1.5×10²¹ cm⁻³ Tl-doped Si3Ge (P-4m2 host, Ge-site dopant fraction 12.5%), ordered alloy phase, periodic dopants in the neutral charge state, undoped r2SCAN lattice vectors, spin-orbit effects omitted | TASK on r2SCAN geometries (remark: not checked against measurements) | energy of the VBM above the Fermi level for the undoped host at the same hole concentration, assuming rigid bands: 0.479 eV | electronic density of states at EF from the undoped band structure, held rigid with the same number of valence band holes: 5.3e+21 per eV per cm³
AlSb (F-43m) with 6.25% of the Al atoms replaced by Be (1.1×10²¹ cm⁻³), ordered neutral dopants, r2SCAN+rVV10 lattice parameters of the pristine host, spin-orbit coupling neglected | TASK on r2SCAN geometries (remark: not checked against measurements) | energy of the VBM above the Fermi level for the undoped host at the same hole concentration, assuming rigid bands: 0.283 eV | electronic density of states at EF from the undoped band structure, held rigid with the same number of valence band holes: 5.9e+21 per eV per cm³
BP (F-43m) with C on 6.25% of the P sites (2.7×10²¹ cm⁻³), periodic array of neutral dopants, at the undoped r2SCAN lattice, no spin-orbit coupling | HSE06 on r2SCAN geometries (remark: not checked against measurements) | Fermi level position below the valence band maximum of the undoped host at the same hole concentration with a jellium background: 0.577 eV
heavily doped ZnSe (F-43m) with 3.12% substitution of Zn by Li ([Li] = 6.9×10²⁰ cm⁻³), neutral dopants arranged periodically, fixed undoped r2SCAN cell, without spin-orbit interaction | r2SCAN meta-GGA (remark: not checked against measurements) | depth of the Fermi level below the VBM: 0.137 eV | Fermi level position below the conduction band minimum: 2.048 eV
heavily P-doped γ-InSe (R3m), [P] = 5.3×10²⁰ cm⁻³ (3.12% of Se sites), bulk layered, fixed cell of the undoped crystal (r2SCAN+rVV10), periodic neutral dopants, lower-half site (along z) with 3 In nearest neighbors, 3m site, SOC excluded | r2SCAN on r2SCAN+rVV10 geometries (remark: not checked against measurements; another form is close in energy, and other methods may prefer it) | energy of the VBM above the Fermi level for the undoped host at the same hole concentration, assuming rigid bands: 0.312 eV | electronic density of states at EF from the undoped band structure, held rigid with the same number of valence band holes: 2.9e+21 per eV per cm³
V-doped Ge (Fd-3m, 6.8×10²⁰ cm⁻³, 1.56 at.% substitutional V), periodic dopants in charge state q = 0, undoped lattice parameters from r2SCAN, w/o SOC, CB edge taken as Ec(L) | HSE06 on r2SCAN geometries (remark: not checked against measurements) | energy of the VBM above the Fermi level for the undoped host at the same hole concentration, assuming rigid bands: 0.322 eV | electronic density of states at EF from the undoped band structure, held rigid with the same number of valence band holes: 3.4e+21 per eV per cm³
2H-MoTe2 (P63/mmc) substitutionally doped with niobium to 2.6×10²⁰ cm⁻³ (2% of the molybdenum sites), layered bulk, neutral dopants in a periodic supercell, undoped r2SCAN+rVV10 lattice parameters, without SOC | TASK on r2SCAN+rVV10 geometries (remark: not checked against measurements; the sampled k-points may miss some valleys) | Fermi level position below the valence band maximum of the undoped host at the same hole concentration with a jellium background: 0.090 eV
Ge (Fd-3m) with Mg on 0.781% of the Ge sites (3.4×10²⁰ cm⁻³), periodic array of neutral dopants, at the undoped r2SCAN lattice, no spin-orbit coupling, conduction band edge taken at L | r2SCAN meta-GGA (remark: not checked against measurements) | Fermi level position below the valence band maximum of the undoped host at the same hole concentration with a jellium background: 0.327 eV
heavily doped InSb (F-43m) with 1.56% substitution of In by Cd ([Cd] = 2.3×10²⁰ cm⁻³), ordered neutral dopants, r2SCAN+rVV10 lattice parameters of the pristine host, spin-orbit coupling neglected | LAK on r2SCAN geometries (remark: not checked against measurements) | energy of the VBM above the Fermi level for the undoped host at the same hole concentration, assuming rigid bands: 0.126 eV | electronic density of states at EF from the undoped band structure, held rigid with the same number of valence band holes: 2.8e+21 per eV per cm³
SiGe (F-43m) with 6.25% of the Si atoms replaced by V (1.5×10²¹ cm⁻³), ordered alloy phase, periodic dopants in the neutral charge state, undoped r2SCAN lattice vectors, spin-orbit effects omitted | LAK on r2SCAN geometries (remark: not checked against measurements) | energy of the VBM above the Fermi level for the undoped host at the same hole concentration, assuming rigid bands: 0.442 eV | electronic density of states at EF from the undoped band structure, held rigid with the same number of valence band holes: 5.6e+21 per eV per cm³